DFT results

compound, symmetry, case, theory, remark, γ_surf [J m-2]
BaAs₃ (110), P2₁/c, 9.9 Å thick, SevenNet-0 (machine-learned potential), -, 0.3
RuIr₂Co (100), I4/mmm, 7.5 Å thick, DFT-PBEsol, doubtful, 3.4
TiNbFe₄ (101̄0), P3̄m1, 4.0 Å thick, PBEsol+SOC, doubtful, 3.0
Ba5AgZn4, P4/mmm, "(110) surface, 11.3 Å film", DFT-HSE06, doubtful: it includes the strain energy of another functional's geometry, 0.4
NiCuAl2, R3m, "(11-20) surface, 5.5 Å film", EAM (force field), -, 1.4
Ru₃Co₂Cu (010), Amm2, 6.6 Å thick, PET-OMat-S (machine-learned potential), -, 2.5
FeCoPd₂ (100), I4/mmm, 5.6 Å thick, DFT-r2SCAN, doubtful: it includes the strain energy of another functional's geometry, 2.0
Cs₂Al₂P₂S (010), C2/m, 5.9 Å thick, DFT (LDA), doubtful: it includes the strain energy of another functional's geometry, 0.6
Sc5Pd4Al, P4/mmm, "(110) surface, 9.3 Å film", BEEF-vdW, doubtful: it includes the strain energy of another functional's geometry, 1.2
CoPt₃ (110), Pmmm, 4.4 Å thick, DFT-r2SCAN, -, 1.8
V₄NiGa (010), Cmmm, 12.4 Å thick, DFT (LDA), doubtful: it includes the strain energy of another functional's geometry, 3.7
PdIrTe₃ (110), Cmc2₁, 8.0 Å thick, BEEF-vdW, -, 0.6
Hf2Se3, P21/m, "(100) surface, 12.7 Å film", DFT-r2SCAN, -, 0.7
Au₂GaSb (110), I4̄2d, 9.6 Å thick, PET-OMat-S (machine-learned potential), doubtful: the cell's symmetry or starting geometry may have kept it from a lower structure, 0.3
V5Al3, I4/mmm, "(100) surface, 7.3 Å film", PET-OMAD-S (machine-learned potential), -, 2.0
NbRuAu (100), Cmcm, 9.2 Å thick, MACE-MPA-0 (machine-learned potential), -, 1.7
Pb₄SnS₅ (110), I4/m, 6.6 Å thick, r²SCAN+rVV10, -, 0.5
FePd2Ni5, I4/mmm, "(100) surface, 9.1 Å film", DFT-PBEsol, -, 2.3
Ru₃Ni (112̄0), P6̄m2, 6.7 Å thick, optB86b-vdW, doubtful: it includes the strain energy of another functional's geometry, 3.4
Nb₃Ru (100), Immm, 9.6 Å thick, r²SCAN+SOC, doubtful: it includes the strain energy of another functional's geometry, 2.9
In₂AlNP₂ (100), Imm2, 9.4 Å thick, HSEsol, doubtful: it includes the strain energy of another functional's geometry, 0.6
Pd₆CuZn₂ (100), Fmmm, 4.0 Å thick, vdW-DF-cx, doubtful: it includes the strain energy of another functional's geometry, 2.1
HfTi₅In₆ (001), Immm, 12.6 Å thick, DFT-r2SCAN, -, 1.4
AlN (110), P4₂/mnm, 13.1 Å thick, MEAM (force field), -, 1.6